Simulation summary

| Compound | Space group | System | lab value | Theory | Remark | Result |
|---|---|---|---|---|---|---|
| Sc4Ir2Cu | R-3m | - | - | BEEF-vdW | - | density of states N(E) averaged over approximately EF ± 0.2 eV 0.716 states/eV per atom |
| lanthanum copper silicide La2CuSi | Amm2 | - | - | N12 | - | density of states N(E) averaged over approximately EF ± 0.2 eV 1.093 states/eV per atom; average vF 2.019 10⁵ m/s |
| Ti-Ta-Nb compound TiTa2Nb3 | P4/mmm | [110] axis strained uniaxially by +1.5% | - | r²SCAN | - | density of states N(E) averaged over approximately EF ± 0.2 eV 1.620 states/eV per atom; strain energy 1.001 meV/atom; uniaxial stress (tension positive) 1.248 GPa |
| AuGaSn | F-43m | on the lattice of NiGaSn | - | r²SCAN+rVV10 | - | density of states N(E) averaged over approximately EF ± 0.2 eV 0.226 states/eV per atom; average vF 11.35 10⁵ m/s; intraband plasma frequency ωp (isotropic average) 6.971 eV; product of resistivity and electron mean free path, averaged over directions 12.72 10⁻¹⁶ Ω m² |
| Ti-W-Ru compound Ti4WRu3 | P4/mmm | - | - | GGA-PBEsol | - | density of states N(E) averaged over approximately EF ± 0.2 eV 0.542 states/eV per atom; modulus of rigidity (Hill average) 101.9 GPa; aggregate Young's modulus Y (VRH) 265.7 GPa; C11 390.8 GPa; C12 155.8 GPa; C13 139.6 GPa |
| TiAuNiAl | F-43m | - | - | BEEF-vdW | - | density of states N(E) averaged over approximately EF ± 0.2 eV 0.667 states/eV per atom; average vF 3.623 10⁵ m/s; intraband plasma frequency ωp (isotropic average) 4.200 eV; product of resistivity and electron mean free path, averaged over directions 11.62 10⁻¹⁶ Ω m² |
| Zr-Pd-Au-Zn compound ZrPdAuZn | F-43m | - | - | r²SCAN | - | density of states N(E) averaged over approximately EF ± 0.2 eV 0.588 states/eV per atom; average vF 5.338 10⁵ m/s; intraband plasma frequency ωp (isotropic average) 5.336 eV; product of resistivity and electron mean free path, averaged over directions 10.24 10⁻¹⁶ Ω m² |
| cesium rubidium gold fluoride CsRbAuF6 | Cm | biaxial ε∥ = +2%, (010) plane | - | r²SCAN | doubtful: the average over energy may be far from the value at the Fermi level itself, and can even change the other way | density of states N(E) averaged over approximately EF ± 0.2 eV 0.601 states/eV per atom |
| L12 Ni3Ge | Pm-3m | -4.5% biaxial strain in the (111) plane | - | rVV10 | doubtful: the average over energy may be far from the value at the Fermi level itself, and can even change the other way | density of states N(E) averaged over approximately EF ± 0.2 eV 0.568 states/eV per atom |
| PtAg3 | Pm-3m | - | - | r²SCAN | - | density of states N(E) averaged over approximately EF ± 0.2 eV 0.291 states/eV per atom; average vF 9.814 10⁵ m/s |
| SrZn2AlSi | I4mm | - | - | r²SCAN | - | density of states N(E) averaged over approximately EF ± 0.2 eV 0.224 states/eV per atom; intraband plasma frequency ωp (isotropic average) 4.623 eV; ħω_p,ab 5.212 eV; c-axis Drude plasma frequency 3.130 eV; product of resistivity and electron mean free path, averaged over directions 20.70 10⁻¹⁶ Ω m²; resistivity–mean free path product in the basal plane 16.91 10⁻¹⁶ Ω m² |
| Co-Ga compound CoGa2 | P4/mmm | - | - | r²SCAN | - | density of states N(E) averaged over approximately EF ± 0.2 eV 0.507 states/eV per atom; average vF 5.546 10⁵ m/s; intraband plasma frequency ωp (isotropic average) 5.921 eV; ħω_p,ab 6.408 eV; c-axis Drude plasma frequency 4.803 eV; product of resistivity and electron mean free path, averaged over directions 9.375 10⁻¹⁶ Ω m² |
| MoC (molybdenum monocarbide) | Cmcm | - | - | HSE12 | - | density of states N(E) averaged over approximately EF ± 0.2 eV 0.352 states/eV per atom; average vF 7.895 10⁵ m/s |
| Ir-Ni-Au compound Ir2NiAu2 | R-3m | lattice fixed to that of Ir2Cu2Ni | - | GGA-PBEsol | - | density of states N(E) averaged over approximately EF ± 0.2 eV 0.820 states/eV per atom |
| TiPtCu4 | F-43m | - | - | BLYP | - | density of states N(E) averaged over approximately EF ± 0.2 eV 0.385 states/eV per atom |
| barium ruthenium iron oxide BaRuFeO6 | P312 | - | - | DFT-LDA | doubtful | density of states N(E) averaged over approximately EF ± 0.2 eV 0.487 states/eV per atom; spin polarization P close to the Fermi level -2.86 %; largest local spin magnetic moment μ_spin 1.518 μB |
| titanium hafnium molybdenum silicide TiHfMoSi6 | P2 | - | - | optPBE-vdW | - | density of states N(E) averaged over approximately EF ± 0.2 eV 0.276 states/eV per atom |
| TaWV2C4 | P3m1 | - | - | HSE | - | density of states N(E) averaged over approximately EF ± 0.2 eV 0.582 states/eV per atom |
| CN3RuW3 | P-6m2 | - | - | HSE12 | - | density of states N(E) averaged over approximately EF ± 0.2 eV 0.234 states/eV per atom |
| Sr-Mg-Au-In compound SrMgAu2In2 | P-3m1 | - | - | r²SCAN | - | density of states N(E) averaged over approximately EF ± 0.2 eV 0.354 states/eV per atom |
| CScTeY | P-6m2 | lattice fixed to that of YScCSe | - | MS1 | - | density of states N(E) averaged over approximately EF ± 0.2 eV 0.135 states/eV per atom |
| Ni3Al | Fm-3m | - | - | PBEsol+SOC | - | density of states N(E) averaged over approximately EF ± 0.2 eV 0.729 states/eV per atom |
| CaF2-type nickel disilicide | - | - | - | GW (G0W0 from PBEsol) | - | density of states N(E) averaged over approximately EF ± 0.2 eV 0.290 states/eV per atom; average vF 5.047 10⁵ m/s |
| Ti-Ru compound Ti3Ru | Immm | lattice fixed to that of Zr3Ru | - | GGA-PBEsol | - | density of states N(E) averaged over approximately EF ± 0.2 eV 1.309 states/eV per atom; average vF 1.966 10⁵ m/s |
| TiAl3-type Pt3V | - | [110] axis strained uniaxially by +0.75% | unstrained Pt3V (phase not stated): ordered moment = 1 μB (for V, 1.7 K, atomically ordered) | WC | - | density of states N(E) averaged over approximately EF ± 0.2 eV 0.945 states/eV per atom; average vF 3.025 10⁵ m/s; spin polarization P close to the Fermi level 29.67 %; largest local spin magnetic moment μ_spin 0.570 μB |
| Mo-Rh-Pt compound Mo3Rh2Pt | P4/mmm | - | - | r²SCAN | - | density of states N(E) averaged over approximately EF ± 0.2 eV 0.564 states/eV per atom; intraband plasma frequency ωp (isotropic average) 6.200 eV; ħω_p,ab 6.708 eV; product of resistivity and electron mean free path, averaged over directions 9.287 10⁻¹⁶ Ω m²; resistivity–mean free path product in the basal plane 7.793 10⁻¹⁶ Ω m²; ρ × λ parallel to the c axis 15.06 10⁻¹⁶ Ω m² |
| Sr2PdPtPb6 | Amm2 | on the lattice of Sr2PdPtSn6 | - | HSE | - | density of states N(E) averaged over approximately EF ± 0.2 eV 0.297 states/eV per atom |
| CGeSi2 | Pmn21 | [010] axis strained uniaxially by -1.2% | - | rev-vdW-DF2 | - | density of states N(E) averaged over approximately EF ± 0.2 eV 0.173 states/eV per atom |
| TaV2 Laves phase | Fd-3m | biaxial ε∥ = +0.8%, (111) plane | - | HSE | - | density of states N(E) averaged over approximately EF ± 0.2 eV 1.129 states/eV per atom; strain energy -0.644 meV/atom; average in-plane stress (tensile positive) 0.263 GPa |
| ScCuAg | I4mm | - | - | HSE | - | density of states N(E) averaged over approximately EF ± 0.2 eV 0.326 states/eV per atom; average vF 6.118 10⁵ m/s |
| L12 Pt3Ti | - | - | - | r²SCAN+SOC | - | density of states N(E) averaged over approximately EF ± 0.2 eV 0.343 states/eV per atom |
| SrAuLiSi2 | I-4m2 | - | - | r²SCAN | - | density of states N(E) averaged over approximately EF ± 0.2 eV 0.323 states/eV per atom; intraband plasma frequency ωp (isotropic average) 4.782 eV; ħω_p,ab 4.459 eV; c-axis Drude plasma frequency 5.368 eV; product of resistivity and electron mean free path, averaged over directions 16.01 10⁻¹⁶ Ω m²; resistivity–mean free path product in the basal plane 18.00 10⁻¹⁶ Ω m² |